First-principles data

ordered Ta0.8Nb0.2C (space group C2/m), point defect B_C (next to 6 Ta), on 1 of 15 sublattice sites by MACE-MPA-0 (machine-learned potential) → substitution energy -0.29 eV
Al3Ga2InN6 (space group P1), point defect Pb_Ga (site 2 of 2), on 1 of 4 sublattice sites by revPBE (remark: doubtful: it includes the strain energy of another functional's geometry) → substitution energy 4.63 eV
Mg2AgZn (space group Fm-3m), Cu substituting for Ag, 1 in 8 by DFT (PBEsol) (remark: doubtful: it includes the strain energy of another functional's geometry) → substitution energy 0.38 eV
ordered In0.75Ga0.25N (space group P3m1), point defect Al_Ga, on 1 of 4 sublattice sites by revPBE+D3(BJ) (remark: doubtful: it includes the strain energy of another functional's geometry) → substitution energy -1.46 eV
CuAu-I ordered In0.5Ga0.5As, point defect Zn_Ga, on 1 of 8 sublattice sites by DFT (PBEsol) (remark: doubtful) → substitution energy 0.56 eV
ZnSnSi2O7 (space group C2), B substituting for Si, 1 in 6 by r²SCAN+rVV10 (remark: doubtful: it includes the strain energy of another functional's geometry) → substitution energy 4.17 eV
Al3CuNi (space group P3m1), point defect Ag_Ni, on 1 of 6 sublattice sites by PET-OMat-S (machine-learned potential) → substitution energy 1.95 eV
zinc-blende MgSe (space group F-43m), In substituting for Mg, 1 in 27 by DFT (PBEsol) → substitution energy 2.40 eV
C15 ZrV2 (space group Fd-3m), Hf substituting for Zr, 1 in 8 by DFT (PBEsol) → substitution energy -0.04 eV
Au2P3 (space group C2/m), point defect Ag_Au (2-fold site), on 1 of 12 sublattice sites by PET-MAD-S 1.6+D3(BJ) (machine-learned potential) → substitution energy 0.30 eV
CdMg4O6Zn (space group P-3m1), point defect Li_Zn, on 1 of 4 sublattice sites by PET-OMat-S (machine-learned potential) → substitution energy -0.67 eV
MoS6W2 (space group P1), point defect Nb_Mo, on 1 of 4 sublattice sites by r²SCAN+rVV10 (remark: doubtful: it includes the strain energy of another functional's geometry) → substitution energy -0.75 eV
Ag2La (space group Imma), point defect Cd_Ag, on 1 of 16 sublattice sites by DFT (PBE) (remark: doubtful: it includes the strain energy of another functional's geometry) → substitution energy -0.07 eV
AlN4ScY2 (space group R-3m), point defect C_N (next to 3 Al and 3 Y), on 1 of 16 sublattice sites by DFT-LDA → substitution energy 4.23 eV
Cd5ZnSe6 (space group R3), Al substituting for Cd (site 2 of 3), 1 in 10 by DFT (PBEsol) → substitution energy 0.50 eV
Al4As5Ga4P3 (space group Pm), point defect Cd_Ga (site 4 of 4), on 1 of 8 sublattice sites by SevenNet-0 (machine-learned potential) → substitution energy 0.79 eV
ordered Ga0.4Al0.6As (space group Cm), point defect Si_Ga (site 2 of 2), on 1 of 6 sublattice sites by PBE+D3 (remark: doubtful) → substitution energy 1.50 eV
InAl5N6 (space group P3m1), Mg substituting for Al (site 3 of 5), 1 in 20 by DFT (PBE) (remark: doubtful: it includes the strain energy of another functional's geometry) → substitution energy 2.92 eV
Co3Cr3Ir2 (space group P-6m2), point defect Mo_Co, on 1 of 9 sublattice sites by DFT (PBE) (remark: doubtful: it includes the strain energy of another functional's geometry) → substitution energy 0.07 eV
BaSrF2Cl2 (space group Imma), S substituting for Cl (9-fold site), 1 in 8 by PBE+D3 (remark: doubtful: it includes the strain energy of another functional's geometry) → substitution energy 3.27 eV
TiVS4 (space group P-3m1), Al substituting for V, under -2.4% of biaxial strain in the (0001) plane, 1 in 4 by PBE+D3(BJ) → substitution energy 0.96 eV
B2C3Th3 (space group P2/m), point defect S_B, on 1 of 8 sublattice sites by r2SCAN meta-GGA → substitution energy -0.83 eV
Nb2O6PbSr (space group Fm-3m), point defect Sb_Pb, on 1 of 4 sublattice sites by r2SCAN meta-GGA (remark: doubtful: the cell's symmetry or starting geometry may have kept it from a lower structure) → substitution energy 2.75 eV
face-centered cubic cobalt, point defect Au_Co, on 1 of 27 sublattice sites by SevenNet-l3i5 (machine-learned potential) → substitution energy 1.03 eV
AuIrTi6 (space group Pm-3), point defect Cd_Au, on 1 of 4 sublattice sites by DFT (PBEsol) → substitution energy 1.68 eV
Ti3Se4 (space group P63/m), P substituting for Se (4-fold site), 1 in 16 by BLYP (remark: doubtful: it includes the strain energy of another functional's geometry) → substitution energy 0.73 eV
Sc3AlN4 (space group I4/mmm), Pb substituting for Al, 1 in 4 by DFT (PBEsol) → substitution energy 5.16 eV
zirconium silicon sulfide (space group P4/nmm), point defect Ti_Zr, (001)-oriented, in-plane biaxial strain of -2.4%, 1 of 8 sites doped by DFT (PBEsol) → substitution energy 0.74 eV
rutile osmium dioxide, point defect P_O, on 1 of 16 sublattice sites by DFT (PBEsol) → substitution energy 3.32 eV
HgTe (space group F-43m), Al substituting for Hg, 1 in 16 by r2SCAN meta-GGA (remark: doubtful) → substitution energy -0.43 eV
Pd4Y3 (space group R-3), point defect Ni_Pd (site 2 of 3), on 1 of 16 sublattice sites by DFT (PBEsol) → substitution energy 1.12 eV
C3NTi4 (space group Pm-3m), substitutional vanadium on the Ti site (next to 4 C and 2 N), on 1 of 16 sublattice sites by DFT (PBEsol) → substitution energy 1.13 eV